We ran DFT-HSE06 on monoclinic TlAg(SeO4)2 (C2/m) and found that its enthalpy of formation is -0.57 eV/atom.